crystal; symmetry; functional; CBM effective mass [m_e]
Rb4LaNp3S8; R-3m; r²SCAN+rVV10; 0.55
C10H6Te2; P-1; r²SCAN+rVV10; 2.10
Ba5Nd8Mn4O21; I4/m; r²SCAN+U; 2.30
V4O5F7; P1; r²SCAN+U; 4.00
NaHgAlCl4; P2_1/m; r²SCAN+rVV10; 0.62
C2H14N6O6P2Zn; Fdd2; r²SCAN+rVV10; 1.20
CsCdVBr6; C2; r²SCAN+U+rVV10; 21.00
Rb2TcBr4F2; C2/m; r²SCAN+rVV10; 22.00
CsCaPdF6; Imma; DFT (r2SCAN); 4.40
Rb3K3Te2S4; P-62m; r²SCAN+rVV10; 0.22
CoTeO4; P2/m; r²SCAN+U+rVV10; 0.50
Rb3TbAc2Se6; C2/m; r²SCAN+rVV10; 0.56
Sm2Mo2O7; I4_1/a; r²SCAN+U; 1.70
Ba3Ta2O8; R-3m; DFT (r2SCAN); 0.45
Cu3TaTeSe3; R3m; DFT (r2SCAN); 1.10
Na2CuPS4; I-4; DFT (r2SCAN); 2.20
Cs4Ca3H10; I4/mmm; DFT (r2SCAN); 0.73
Cs2GaH3P4O14; P2_1/c; DFT (r2SCAN); 0.51
NaTl2VBr6; R-3; r²SCAN+U+rVV10; 3.90
SrAcAlS4; P21/m; r²SCAN+rVV10; 0.65
Hg2SnBr6; P-1; r²SCAN+rVV10; 1.10
Rb2BaP2O7; R32; DFT (r2SCAN); 0.53
La2MgTiO6; C2/m; DFT (r2SCAN); 2.50
PbErInCl6; P-31c; r²SCAN+rVV10; 1.40